DFT results

Q: What does SCAN+rVV10 give for NaCl-type cadmium monosulfide?
A: The computed band gap is 0.62 eV.
In experiments on CdS (phase not stated), the band gap is 2.4 eV (direct, bulk).

Task: estimate the HSE12 result for Ga4N3As (space group P3m1, #156) (+3% biaxial strain in the (10-10) plane).
Answer: computed band gap 0.00 eV